formula; method; remark; thermochemical threshold energy at 0 K [eV]
the gas-phase dissociative ionization e⁻ + SiH3(OiPr) → SiH3 + OiPr⁺ (rearranged) + 2 e⁻; ωB97M-V//ωB97X-D3(BJ); not checked against measurements; 10.32
the gas-phase dissociative electron attachment e⁻ + Sn(NEtMe)4 → Sn(NEtMe)3 + NEtMe⁻; B2GP-PLYP-D3(BJ)//ωB97X-D3(BJ); not checked against measurements; 1.86